Simulation summary

With r²SCAN-D4//ωB97X-D3(BJ), we obtain for the gas-phase dissociative electron attachment e⁻ + HiPr-fmd → (CH3)2CHNHCHNC(CH3)2⁻ + H (parent molecule: N,N'-diisopropylformamidine) (remark: not checked against measurements) a thermodynamic threshold (T = 0 K) of 3.36 eV.
With PBE0-D3(BJ)//ωB97X-D3(BJ), we obtain for the gas-phase dissociative ionization e⁻ + TiCl3(OtBu) → TiCl2(OtBu)⁺ + Cl + 2 e⁻ (remark: not checked against measurements) a thermodynamic threshold (T = 0 K) of 11.85 eV.
Calculations on the gas-phase dissociative electron attachment e⁻ + RuCp(SiH3)(CO) → Ru(SiH3)(CO)⁻ + Cp with B2GP-PLYP-D3(BJ)//ωB97X-D3(BJ) (remark: not checked against measurements; a ground state's spin is unsure) yield a thermodynamic threshold (T = 0 K) of 2.91 eV.
Calculations on the electron-induced breakup of a free Fe(CO) molecule into atomic iron, the CO⁺ cation and 2 outgoing electrons with B2GP-PLYP-D3(BJ)//ωB97X-D3(BJ) (remark: not checked against measurements; a ground state's spin is unsure; the neutral has a lower form) yield a thermodynamic threshold (T = 0 K) of 14.34 eV.
With r²SCAN-D4//ωB97X-D3(BJ), we obtain for the gas-phase dissociative electron attachment e⁻ + Ir(EtCp)(CO) → Ir(EtCp)⁻ + CO (remark: not checked against measurements; a ground state's spin is unsure) a thermodynamic threshold (T = 0 K) of 2.15 eV.
With CCSD(T)//ωB97X-D3(BJ), we obtain for the gas-phase ion-pair formation e⁻ + MoO2Me → Mo(O)Me⁺ + O⁻ + e⁻ (remark: not checked against measurements; some of this molecule's thresholds have a large triples correction) a thermodynamic threshold (T = 0 K) of 12.77 eV.
With r²SCAN-D4//ωB97X-D3(BJ), we obtain for the gas-phase dissociative ionization e⁻ + SiH3(NEtMe) → SiH2(NEtMe)⁺ + H + 2 e⁻ (remark: not checked against measurements) a thermodynamic threshold (T = 0 K) of 9.89 eV.
Calculations on the gas-phase dissociative electron attachment e⁻ + GeH(OMe)2 → GeH(OMe)⁻ + OCH3 with PBE0-D3(BJ)//ωB97X-D3(BJ) (remark: not checked against measurements) yield a thermodynamic threshold (T = 0 K) of 1.38 eV.
With B2GP-PLYP-D3(BJ)//ωB97X-D3(BJ), we obtain for the gas-phase ion-pair formation e⁻ + InMe2(OMe) → InMe2⁺ + OCH3⁻ + e⁻ (remark: not checked against measurements) a thermodynamic threshold (T = 0 K) of 7.68 eV.
Calculations on the Co(OH)⁺ + OH + 2e⁻ channel in electron ionization of gas-phase Co(OH)2 with ωB97M-V//ωB97X-D3(BJ) (remark: not checked against measurements) yield a thermodynamic threshold (T = 0 K) of 12.29 eV.
With r²SCAN-D4//ωB97X-D3(BJ), we obtain for F⁺ fragment ion production via e⁻ + PFBr → PBr + F⁺ + 2e⁻ in the gas phase (remark: not checked against measurements) a thermodynamic threshold (T = 0 K) of 22.31 eV.
With B2GP-PLYP-D3(BJ)//ωB97X-D3(BJ), we obtain for H⁺ fragment ion production via e⁻ + NiHBr → NiBr + H⁺ + 2e⁻ in the gas phase (remark: not checked against measurements) a thermodynamic threshold (T = 0 K) of 15.36 eV.
With ωB97M-V//ωB97X-D3(BJ), we obtain for the gas-phase dissociative ionization e⁻ + SiH2Ph → SiHPh + H⁺ + 2 e⁻ (remark: not checked against measurements) a thermodynamic threshold (T = 0 K) of 16.12 eV.
Calculations on the electron-attachment-induced fragmentation of vapor-phase AlF2Cl into AlFCl⁻ and neutral F with CCSD(T)//ωB97X-D3(BJ) (remark: not checked against measurements) yield a thermodynamic threshold (T = 0 K) of 4.48 eV.
Calculations on the gas-phase DEA channel GeH2(NH2)2 + e⁻ → GeH2(NH2)⁻ + NH2 with B2GP-PLYP-D3(BJ)//ωB97X-D3(BJ) (remark: not checked against measurements) yield a thermodynamic threshold (T = 0 K) of 2.27 eV.
Calculations on Br⁺ fragment ion production via e⁻ + TiBr4 → TiBr3 + Br⁺ + 2e⁻ in the gas phase with r²SCAN-D4//ωB97X-D3(BJ) (remark: not checked against measurements) yield a thermodynamic threshold (T = 0 K) of 15.33 eV.
Calculations on the electron-induced breakup of a free Co(CO) molecule into atomic cobalt, the CO⁺ cation and 2 outgoing electrons with ωB97M-V//ωB97X-D3(BJ) (remark: not checked against measurements; spin-contaminated) yield a thermodynamic threshold (T = 0 K) of 15.21 eV.
Calculations on the gas-phase dissociative electron attachment e⁻ + Zr(MeCp)2Me → Zr(MeCp)2 + CH3⁻ with r²SCAN-D4//ωB97X-D3(BJ) (remark: not checked against measurements) yield a thermodynamic threshold (T = 0 K) of 2.89 eV.
Calculations on the gas-phase dissociative ionization e⁻ + BCl3(SMe2) → BCl3 + Me2S⁺ + 2 e⁻ with B2GP-PLYP-D3(BJ)//ωB97X-D3(BJ) (remark: not checked against measurements) yield a thermodynamic threshold (T = 0 K) of 9.20 eV.
With PBE0-D3(BJ)//ωB97X-D3(BJ), we obtain for dissociative ionization of gaseous Ru(OH)4 by electron impact to give Ru(OH)3 + OH⁺ + 2 e⁻ (remark: not checked against measurements) a thermodynamic threshold (T = 0 K) of 15.73 eV.
With B2GP-PLYP-D3(BJ)//ωB97X-D3(BJ), we obtain for gas-phase dissociative electron capture by (CF3)2CHOH to give CF3 and the rearranged CF3CHOH⁻ anion (parent molecule: hexafluoroisopropanol) (remark: not checked against measurements) a thermodynamic threshold (T = 0 K) of 1.27 eV.
With B2GP-PLYP-D3(BJ)//ωB97X-D3(BJ), we obtain for the gas-phase dissociative ionization e⁻ + 1,3,5-C6H3F3 → C6H2F3⁺ (SMILES Fc1[c]c(F)cc(F)c1) + H + 2 e⁻ (parent molecule: 1,3,5-trifluorobenzene) (remark: this method's mean absolute error is over its lab check's limit) a thermodynamic threshold (T = 0 K) of 14.57 eV.
With PBE0-D3(BJ)//ωB97X-D3(BJ), we obtain for the gas-phase ion-pair formation e⁻ + AsMe2Ph → AsMePh⁺ + CH3⁻ + e⁻ (remark: not checked against measurements) a thermodynamic threshold (T = 0 K) of 9.85 eV.
With r²SCAN-D4//ωB97X-D3(BJ), we obtain for the gas-phase DEA channel Rh(OAc)3 + e⁻ → Rh(OAc)2⁻ + OAc (remark: not checked against measurements) a thermodynamic threshold (T = 0 K) of 1.57 eV.